DFT results

With PET-OMAD-S (machine-learned potential), we obtain for Si5GeC2 [P-42m] (remark: doubtful: the cell and its end members may not have kept one structure) a Si5Ge3–Si5C3 mixing energy (P-43m endmembers as reference) of 126.2 meV atom⁻¹.